Calculations on a supported Nb_6 cluster on a single layer of MoTe2 (lowest form found, unreacted with the surface) with GGA-PBEsol (remark: the same calculation in r2SCAN+rVV10 missed its lab check; rests on an intact structure that is metastable against reacting with the surface) yield a binding energy per atom against isolated adatoms (positive if bound) of 2.69 eV, an energy to detach one atom as an isolated adatom of 3.46 eV and an energy to split into adsorbed clusters of 4 and 2 atoms of 4.98 eV. Calculations on S at the Σ11 (113)[1-10] symmetric tilt grain boundary in fcc Ag (one solute atom per 0.70 nm²) with GGA-PBEsol (remark: the same calculation in r2SCAN missed its lab check) yield a segregation energy from a substitutional site in bulk Ag (negative if bound) (most stable site) of -0.13 eV. With r2SCAN on a learned potential's geometries, we obtain for an extra Cl atom in amorphous Ta50C25N25 (mean over cells) (remark: a learned potential made the glass; too high, as those sites weren't relaxed in DFT) a median energy of its other sites above the most stable of 4.17 eV. Calculations on Ti randomly substituted for Ru in Ru in P63/mmc, No. 194 (12.0 per 100 lattice sites, atoms at rest, averaged over directions) with r2SCAN + Kubo-Greenwood on PBEsol geometries yield a residual resistivity of 45.9 μΩ cm and a residual resistivity per defect concentration of 3.8 μΩ cm per % of sites.